formula, symmetry, functional, result, experiment
HfTi2InB2, "R3m, No. 160", PBE, mass density 7.73 g/cm3; formation energy ΔE_cp relative to the most competing phases 52 meV atom⁻¹; cohesive energy (E_coh) 5.86 eV per atom; DOS(E_F) 0.53 per eV per atom, -
Li4Zn7Ge3P10, "C2, No. 5", r²SCAN+rVV10, mass density 4.00 g/cm3; formation energy ΔE_cp relative to the most competing phases 40 meV atom⁻¹; cohesive energy (E_coh) 3.17 eV per atom, -
SbSI, "C2/m, No. 12", r²SCAN+D4, mass density 5.02 g/cm3, SbSI (phase not stated): density = 5.23 g/cm³
brannerite-type ZnV2O6, "C2/m, No. 12", r²SCAN, mass density 4.36 g/cm3; formation energy ΔE_cp relative to the most competing phases 4 meV atom⁻¹; cohesive energy (E_coh) 5.43 eV per atom, "ZnV2O6 (C2): density = 4.38 g/cm³ (single crystal, X-ray density)"
Nd2SbTe3, P21/m, r²SCAN+rVV10, mass density 7.28 g/cm3; formation energy ΔE_cp relative to the most competing phases -1 meV atom⁻¹; DOS(E_F) 0.14 per eV per atom, -
Ba3CdNb2O9, "P-3m1, No. 164", r²SCAN, mass density 6.49 g/cm3; cohesive energy (E_coh) 6.01 eV per atom, -
Sr2YSbO6, Fm-3m, r²SCAN, mass density 5.58 g/cm3; formation energy ΔE_cp relative to the most competing phases 48 meV atom⁻¹; cohesive energy (E_coh) 5.63 eV per atom, -
TaNiPt2, "I4/mmm, No. 139", PBE, mass density 17.66 g/cm3; formation energy ΔE_cp relative to the most competing phases -60 meV atom⁻¹; cohesive energy (E_coh) 6.65 eV per atom; DOS(E_F) 0.42 per eV per atom, -